| crystal | system | theory | remark | bond dissociation energy at 0 K [eV] |
|---|---|---|---|---|
| gas-phase dissociation MoO(Me-amd) → Mo(Me-amd) + O | Me-amd: N,N'-dimethylacetamidinato | r²SCAN-D4//ωB97X-D3(BJ) | not checked against measurements | 7.24 |
| gas-phase dissociation HNEt2 → NEt2 + H | parent molecule: diethylamine | r²SCAN-D4//ωB97X-D3(BJ) | not checked against measurements | 3.70 |
| the gas-phase dissociation SnCl2(CO) → SnCl2 + CO | - | ωB97M-V//ωB97X-D3(BJ) | not checked against measurements | 0.17 |
| gas-phase dissociation Zr(vinyl)4 → Zr(vinyl)3 + C2H3 | - | PBE0-D3(BJ)//ωB97X-D3(BJ) | not checked against measurements | 3.10 |
| reaction TiOI(g) → TiO(g) + I(g) | - | B2GP-PLYP-D3(BJ)//ωB97X-D3(BJ) | not checked against measurements | 3.33 |
| gas-phase dissociation InMe2(NHMe) → InMe(NHMe) + CH3 | - | r²SCAN-D4//ωB97X-D3(BJ) | not checked against measurements | 2.43 |
| reaction OsO2Cl2(g) → OsOCl2(g) + O(g) | - | r²SCAN-D4//ωB97X-D3(BJ) | not checked against measurements | 5.15 |
| CF → C + F (gas phase) | - | r²SCAN-D4//ωB97X-D3(BJ) | not checked against measurements | 5.74 |
| gas-phase dissociation AsPhCl2 → AsCl2 + Ph | - | B2GP-PLYP-D3(BJ)//ωB97X-D3(BJ) | not checked against measurements | 3.17 |
| gas-phase dissociation Al(vinyl)Cl → Al(vinyl) + Cl | - | PBE0-D3(BJ)//ωB97X-D3(BJ) | not checked against measurements | 3.69 |
| gas-phase dissociation Nb(NtBu)Cl2 → Nb(NtBu)Cl + Cl | - | r²SCAN-D4//ωB97X-D3(BJ) | not checked against measurements | 4.98 |
| TaBr → Ta + Br (gas phase) | - | ωB97M-V//ωB97X-D3(BJ) | not checked against measurements; includes a large, rough spin-orbit shift; a ground state's spin is unsure; an atom's spin-orbit lowering may be too small | 3.48 |
| gas-phase dissociation AlMe3(C2H4) → AlMe3 + C2H4 | - | CCSD(T)//ωB97X-D3(BJ) | not checked against measurements | 0.28 |
| reaction TaOBr(g) → TaO(g) + Br(g) | - | ωB97M-V//ωB97X-D3(BJ) | not checked against measurements; a ground state's spin is unsure | 3.53 |
| reaction GaHCl2(g) → GaHCl(g) + Cl(g) | - | r²SCAN-D4//ωB97X-D3(BJ) | not checked against measurements | 4.29 |
| gas-phase dissociation W(NMe2) → W + NMe2 | - | CCSD(T)//ωB97X-D3(BJ) | not checked against measurements; includes a large, rough spin-orbit shift; a ground state's spin is unsure | 3.57 |
| gas-phase dissociation GaCp → Ga + Cp | - | PBE0-D3(BJ)//ωB97X-D3(BJ) | not checked against measurements | 3.60 |
| vapor-phase CF3CH=CHF splitting into neutral CHFCHCF2 and F fragments | parent molecule: (E)-1,3,3,3-tetrafluoropropene | r²SCAN-D4//ωB97X-D3(BJ) | not checked against measurements | 4.73 |
| the gas-phase dissociation SO2Cl2 → SOCl2 + O | - | B2GP-PLYP-D3(BJ)//ωB97X-D3(BJ) | not checked against measurements | 3.90 |
| the gas-phase dissociation InHEt2 → InHEt + C2H5 | - | PBE0-D3(BJ)//ωB97X-D3(BJ) | not checked against measurements | 2.33 |
| gas-phase dissociation GeEtCl → GeEt + Cl | - | B2GP-PLYP-D3(BJ)//ωB97X-D3(BJ) | not checked against measurements | 4.14 |
| the gas-phase dissociation Te(iPr)2 → Te(iPr) + iPr | - | r²SCAN-D4//ωB97X-D3(BJ) | not checked against measurements; a structure keeps a stray imaginary mode | 1.82 |
| the gas-phase dissociation Mg(NH2)(OiPr) → Mg(OiPr) + NH2 | - | r²SCAN-D4//ωB97X-D3(BJ) | not checked against measurements | 3.28 |
| reaction SnF2Cl2(g) → SnF2Cl(g) + Cl(g) | - | ωB97M-V//ωB97X-D3(BJ) | not checked against measurements | 3.56 |